Simulation summary

We ran PBEsol+DMFT on BaRhO$_{2}$ (No. 63) and found that its largest screened d-shell local moment in the paramagnetic phase is 0.286 Bohr magnetons, its largest instantaneous d-shell magnetic moment is 1.228 Bohr magnetons and its quasiparticle mass renormalization is 1.520.

We ran DFT (PBEsol) on MgGa$_{3}$ (No. 221) and found that its density of electronic states g(E) within roughly 0.2 eV on either side of the Fermi level is 0.351 states/eV per atom, its ⟨v$_{F}$⟩ is 12.54 10⁵ m/s, its arithmetic mean of the Voigt and Reuss shear moduli is 14.41 GPa, its E$_{VRH}$ is 39.96 GPa, its elastic constant C$_{11}$ is 76.82 GPa and its elastic constant C$_{12}$ is 50.06 GPa.